Compound  Symmetry  Functional  r²SCAN energy gap without spin-orbit interaction [eV]
tetragonal LuSb2O4I  P4/mmm  r²SCAN  1.03